crystal; space group; method; bulk modulus [GPa]
CGe3Sn2; P3m1, trigonal; DFT-PBEsol; 71
BiSe4Te; P-1, triclinic; DFT (LDA); 44
AlPt2SiZn4; P-6m2, hexagonal; DFT-PBEsol; 144
Au5Ag2Cu; I4/mmm; EAM (force field); 144
In5N3P2; R3m, rhombohedral; PET-OMat-S (machine-learned potential); 83
Ga4MgSr; P-6m2, hexagonal; DFT-PBEsol; 51
IrSrTa; P4/nmm, tetragonal; PET-MAD-S 1.6 (machine-learned potential); 56
BCl2CsO3Zn2; R32, rhombohedral; DFT-PBEsol; 36